First-principles data

| Crystal | Space group | Case | measured | Method | Remark | Result |
|---|---|---|---|---|---|---|
| Ag2CdP2S6 | - | neutral P-on-S antisite in a sheet, 33-atom cell | - | PBEsol | doubtful | net spin moment of the cell 0.494 μB; largest spin moment on one atom 0.101 μB |
| TaCl3Br | #71 | neutral interstitial Br (Br(i)), simulation box of 30 atoms | - | r²SCAN+D3(BJ)-ATM | - | net spin moment of the cell 1 μB; largest spin moment on one atom 0.299 μB |
| Ti2TaZn6 | #191 | Au replacing Zn (AuZn), 1 of 18 replaced | - | SevenNet-l3i5 (machine-learned potential) | - | substitution energy -0.21 eV |
| HfZr2Pd4As4 | #1 | - | - | PBEsol | - | density of states within about 0.4 eV of the Fermi level 0.254 states/eV per atom |
| NiGeO3 | #148 | (0001) face, film 13.6 angstroms in thickness | - | HSE06 | - | surface energy 0.83 J/m² |
| Ti4AuC2As | #187 | Li replacing Au (LiAu), 1 of 4 replaced | - | LDA | doubtful: it includes the strain energy of another functional's geometry | substitution energy 0.90 eV |
| Zn3AlGa4 | #166 | - | - | r2SCAN | - | volume 16.2 Å³ per atom |
| Mn4CuS8 | F-43m | - | - | PET-OMat-S (machine-learned potential) | not the ground state | longitudinal speed of sound in a polycrystal 5.256 km/s; transverse speed of sound in a polycrystal 2.991 km/s; elastic Debye temperature 382.1 K |
| WPt9In2 | #123 | neutral In vacancy (VIn), 24 atoms per supercell, pure elements as reference | - | r²SCAN+SOC | doubtful: it includes the strain energy of another functional's geometry | defect formation energy 2.57 eV |
| Sc3Zr | P-6m2 | - | - | HSE06 | - | computed band gap 0.00 eV |
| Mn3CrGa2 | #38 | - | - | TPSS | doubtful: it includes the strain energy of another functional's geometry | energy of formation -0.13 eV per atom |
| Pt3Ni | #47 | (110) face, film 4.4 angstroms in thickness | - | HSE12 | doubtful: it includes the strain energy of another functional's geometry | surface energy 1.56 J/m² |
| Sn4PtSe10 | #164 | neutral Sn vacancy (VSn) (site 2 of 2), simulation box of 45 atoms | - | rVV10 | - | density of states within about 0.4 eV of the Fermi level 0.305 states/eV per atom |
| AuBiTe | #198 | (001) face, film 13.8 angstroms in thickness | - | PET-OMat-S (machine-learned potential) | - | surface energy 0.20 J/m² |
| Mn4BeSn7 | Immm | middle pair | - | PBEsol | - | density of states within about 0.4 eV of the Fermi level 0.600 states/eV per atom; spin polarisation near the Fermi level -24.09 %; net spin moment of the cell 16.37 μB; largest spin moment on one atom 2.224 μB; interaction energy of the pair (negative for attraction) -0.313 eV |
| LaNi2Zn5 | - | (010)-oriented slab, thickness t ≈ 7 Å (ordered-cell indices) | - | PBEsol | - | work function 3.96 eV |
| Au5Ag | #38 | neutral O at an interstitial site (O(i)), simulation box of 36 atoms | - | MS-PBEl | - | density of states within about 0.4 eV of the Fermi level 0.306 states/eV per atom |
| Hf4Ta2Al3C3 | #15 | - | - | rMS-RPBEl | - | density of states within about 0.4 eV of the Fermi level 0.318 states/eV per atom |
| L12 VPt3 | - | Sr replacing vanadium (Sr(V)), 1 of 8 replaced | - | PBEsol | - | substitution energy 0.69 eV |
| Zn5SSe2Te2 | #119 | Sb replacing Zn (SbZn) (next to 4 Te), 1 of 15 replaced | - | r2SCAN | - | net spin moment of the cell 1 μB; largest spin moment on one atom 0.321 μB |
| Ti3IrPdIn3 | #174 | Mo replacing Ti (MoTi), 1 of 9 replaced | - | LDA | - | density of states within about 0.4 eV of the Fermi level 0.723 states/eV per atom |
| TaMn2Ge | #225 | (110) face, film 6.2 angstroms in thickness | - | r2SCAN | - | mean distance to the nearest neighbour 2.616 Å; distance between the film's outermost nuclei 4.434 Å; shortest distance between two atoms 2.558 Å |
| TaW7 | #115 | - | - | EAM (force field) | - | transverse speed of sound in a polycrystal 2.628 km/s; elastic Debye temperature 340.9 K |
| MgRuO3 | P6322 | - | - | r2SCAN | - | bulk modulus 139 GPa |
| fergusonite YNbO4 | C2/c | La substituting for Y, 1 in 8 | - | r2SCAN | - | lattice constant a 7.128 Å; lattice constant b 11.06 Å; lattice constant c 5.113 Å; mean distance from the doped site to its 8 nearest neighbours 2.462 Å; change in volume per atom 1.682 % |
| Ir3Si | I4/mcm | - | a = 5.222, c = 7.934 Å (SeTl type) | r2SCAN | - | lattice constant a 5.244 Å; lattice constant c 7.980 Å |
| TiNiSnS3 | #11 | two-dimensional (2D) nanosheet, 2 monolayers | - | rVV10 | - | cleavage energy 0.77 J/m² |
| In7Sn2 | #162 | neutral In vacancy (VIn) (next to 6 In and 6 Sn), 27-atom supercell, In-rich conditions | - | PBEsol | - | defect formation energy 0.37 eV |
| In2AlSb3 | Cmc21 | Ge substituting for Al, 1 in 4 | - | AM05 | doubtful: it includes the strain energy of another functional's geometry | substitution energy 0.14 eV |
| Ta2NbVO10 | #115 | - | - | PET-OMAD-S (machine-learned potential) | - | shear modulus (Hill average) 49.05 GPa; Young's modulus (Hill average) 128.5 GPa; highest zone-centre vibration of the computed cell 994.0 cm⁻¹; energy of mixing from TaVO5 and TaNbO5 in the P4/n structure 11.58 meV/atom; Poisson's ratio (Hill average) 0.310; longitudinal speed of sound in a polycrystal 5.544 km/s |
| PbCdSn2Se4 | #10 | neutral Sn vacancy (VSn) (site 2 of 2), 32 atoms per supercell, pure elements as reference | - | HSE06 | doubtful: it includes the strain energy of another functional's geometry | defect formation energy 0.85 eV |
| VCoPtPd | #119 | - | - | optB88-vdW | doubtful | density of states within about 0.4 eV of the Fermi level 1.084 states/eV per atom; spin polarisation near the Fermi level -42.24 %; largest spin moment on one atom 1.153 μB |